DFT results

Crystal	Space group	System	Functional	Remark	Result
niobium molybdenum tin germanide (Nb<sub>3</sub>Mo<sub>3</sub>SnGe)	#146	-	r2SCAN	-	density of states N(E) averaged over approximately E<sub>F</sub> ± 0.4 eV 0.433 states/eV per atom
Mg4La2IrCu	Amm2	neutral Ir interstitial, 24-atom cell	N12	-	density of states N(E) averaged over approximately E<sub>F</sub> ± 0.4 eV 0.593 states/eV per atom
TiAlN	I-4m2	neutral Ti vacancy, 30-atom cell	MS0	doubtful: the average over energy may be far from the value at the Fermi level itself, and can even change the other way	density of states N(E) averaged over approximately E<sub>F</sub> ± 0.4 eV 0.454 states/eV per atom
Ba-Sr-Mg-Pd compound BaSrMgPd	#160	neutral palladium-on-strontium antisite defect (Pd<sub>Sr</sub>), 28-atom cell	vdW-DF3-opt1	-	density of states N(E) averaged over approximately E<sub>F</sub> ± 0.4 eV 0.715 states/eV per atom
titanium tin platinum selenide (TiSn<sub>2</sub>PtSe<sub>8</sub>)	#10	neutral platinum-on-selenium antisite defect (Pt<sub>Se</sub>) (next to 2 Sn and 1 Ti), 24-atom cell	r2SCAN+rVV10	-	density of states N(E) averaged over approximately E<sub>F</sub> ± 0.4 eV 0.156 states/eV per atom
Zr2Ti4VN7	Imm2	-	HSE06	-	density of states N(E) averaged over approximately E<sub>F</sub> ± 0.4 eV 0.379 states/eV per atom
V-Mo-Mn compound V<sub>6</sub>MoMn	#123	-	PBEsol	-	density of states N(E) averaged over approximately E<sub>F</sub> ± 0.4 eV 1.188 states/eV per atom
Pt-Cu-Ag compound Pt<sub>8</sub>CuAg<sub>3</sub>	#115	-	HSEsol+SOC	doubtful	density of states N(E) averaged over approximately E<sub>F</sub> ± 0.4 eV 0.322 states/eV per atom
Ca2ScRh7P3	I-4m2	neutral P vacancy (5-fold site), 26-atom cell	PBEsol	-	density of states N(E) averaged over approximately E<sub>F</sub> ± 0.4 eV 0.664 states/eV per atom
Sr-Sn-Bi compound Sr<sub>4</sub>Sn<sub>2</sub>Bi<sub>5</sub>	#2	neutral missing tin atom (v<sub>Sn</sub>), 33-atom cell	r2SCAN+SOC	-	density of states N(E) averaged over approximately E<sub>F</sub> ± 0.4 eV 0.446 states/eV per atom
Pd-Sn compound Pd<sub>2</sub>Sn<sub>3</sub>	#194	indium atom occupying a palladium lattice site (In<sub>Pd</sub>), 1 in 12	r2SCAN+SOC	-	density of states N(E) averaged over approximately E<sub>F</sub> ± 0.4 eV 0.366 states/eV per atom
Mg-Ag-Ga compound Mg<sub>2</sub>AgGa<sub>8</sub>	#65	germanium atom occupying a gallium lattice site (Ge<sub>Ga</sub>) (site 3 of 3), 1 in 24	r2SCAN	-	density of states N(E) averaged over approximately E<sub>F</sub> ± 0.4 eV 0.329 states/eV per atom
magnesium scandium nitride (MgSc<sub>3</sub>N)	#221	neutral missing nitrogen atom (v<sub>N</sub>), 35-atom cell	HSE06	-	density of states N(E) averaged over approximately E<sub>F</sub> ± 0.4 eV 0.485 states/eV per atom
Li (lithium metal)	#71	-	PBEsol	-	density of states N(E) averaged over approximately E<sub>F</sub> ± 0.4 eV 0.467 states/eV per atom
Sc-Hf-Rh-Zn compound ScHfRhZn	#216	silver atom occupying a rhodium lattice site (Ag<sub>Rh</sub>), 1 in 8	PBEsol	-	density of states N(E) averaged over approximately E<sub>F</sub> ± 0.4 eV 0.715 states/eV per atom
trigonal barium disilicide	#164	scandium atom occupying a barium lattice site (Sc<sub>Ba</sub>), 25% Sc	HSE06	-	density of states N(E) averaged over approximately E<sub>F</sub> ± 0.4 eV 0.226 states/eV per atom
LaAg3Zn2	P6/mmm	-	optPBE-vdW	-	density of states N(E) averaged over approximately E<sub>F</sub> ± 0.4 eV 0.570 states/eV per atom
Heusler Co<sub>2</sub>FeSi	-	zinc atom occupying a silicon lattice site (Zn<sub>Si</sub>), 1 in 8	HSE06	-	density of states N(E) averaged over approximately E<sub>F</sub> ± 0.4 eV 0.122 states/eV per atom; spin polarisation of the electronic states near the Fermi level 86.94 %; net spin magnetic moment per cell 46 μ_B; largest local magnetic moment (spin contribution) 3.275 μ_B
Fe5Co6Si	Immm	neutral Fe vacancy (site 2 of 3), 24-atom cell	PBEsol	-	density of states N(E) averaged over approximately E<sub>F</sub> ± 0.4 eV 0.702 states/eV per atom; spin polarisation of the electronic states near the Fermi level -40.16 %; net spin magnetic moment per cell 41.69 μ_B; largest local magnetic moment (spin contribution) 2.776 μ_B
CaPt4Ag	F-43m	-	BLYP	-	density of states N(E) averaged over approximately E<sub>F</sub> ± 0.4 eV 0.538 states/eV per atom
Cu2SiSe3	Imm2	Sb substituting for Se (next to 3 Cu and 1 Si), 1 in 15	HSE06	-	density of states N(E) averaged over approximately E<sub>F</sub> ± 0.4 eV 0.105 states/eV per atom
BaMg2Ag4Zn	R-3m	neutral Mg-on-Ba antisite, 32-atom cell	r2SCAN	-	density of states N(E) averaged over approximately E<sub>F</sub> ± 0.4 eV 0.379 states/eV per atom
strontium lanthanum silicide (SrLaSi<sub>3</sub>)	#63	neutral lanthanum-on-strontium antisite defect (La<sub>Sr</sub>), 30-atom cell	r2SCAN+SOC	-	density of states N(E) averaged over approximately E<sub>F</sub> ± 0.4 eV 0.527 states/eV per atom
lanthanum iridium gallium germanide (LaIr<sub>2</sub>GaGe)	#129	neutral gallium-on-germanium antisite defect (Ga<sub>Ge</sub>), 30-atom cell	r2SCAN	-	density of states N(E) averaged over approximately E<sub>F</sub> ± 0.4 eV 0.529 states/eV per atom
zirconium arsenide (Zr<sub>7</sub>As<sub>4</sub>)	#2	bismuth atom occupying an arsenic lattice site (Bi<sub>As</sub>) (site 4 of 4), 1 in 16	HSE06	-	density of states N(E) averaged over approximately E<sub>F</sub> ± 0.4 eV 0.494 states/eV per atom
Hf-Zn-Ga compound Hf<sub>5</sub>Zn<sub>2</sub>Ga	#139	-	r2SCAN	-	density of states N(E) averaged over approximately E<sub>F</sub> ± 0.4 eV 0.764 states/eV per atom
Cr-Pt compound CrPt<sub>7</sub>	#225	-	PBEsol	-	density of states N(E) averaged over approximately E<sub>F</sub> ± 0.4 eV 1.293 states/eV per atom; spin polarisation of the electronic states near the Fermi level 24.31 %; shear modulus (VRH average) 82.38 GPa; Hill-averaged Young's modulus 224.3 GPa; C<sub>11</sub> 353.4 GPa; C<sub>12</sub> 227.1 GPa
InGa<sub>3</sub>AsSb<sub>3</sub>	#160	neutral gallium-on-indium antisite defect (Ga<sub>In</sub>), 32-atom cell	r2SCAN+D4	-	density of states N(E) averaged over approximately E<sub>F</sub> ± 0.4 eV 0.049 states/eV per atom
Ba-Mg-Au compound BaMg<sub>2</sub>Au<sub>2</sub>	#139	silver atom occupying a gold lattice site (Ag<sub>Au</sub>), 1 in 10	PBEsol	-	density of states N(E) averaged over approximately E<sub>F</sub> ± 0.4 eV 0.514 states/eV per atom
ordered MgGa<sub>4.5</sub>Al<sub>0.5</sub>	#123	neutral missing gallium atom (v<sub>Ga</sub>) (site 1 of 4), 24-atom cell	PBEsol	-	density of states N(E) averaged over approximately E<sub>F</sub> ± 0.4 eV 0.392 states/eV per atom
K2CuPbN6O12	Fmmm	-	r2SCAN	doubtful: this method may have relaxed the cell to another structure than the given one	density of states N(E) averaged over approximately E<sub>F</sub> ± 0.4 eV 0.057 states/eV per atom; spin polarisation of the electronic states near the Fermi level -73.70 %; largest local magnetic moment (spin contribution) 0.542 μ_B
Li-Mg-Cu-Al compound LiMgCu<sub>12</sub>Al<sub>2</sub>	#44	-	r2SCAN	-	density of states N(E) averaged over approximately E<sub>F</sub> ± 0.4 eV 0.262 states/eV per atom; alloy formation enthalpy from the P-6m2 parent compounds MgCu<sub>6</sub>Al and LiCu<sub>6</sub>Al 0.450 meV atom⁻¹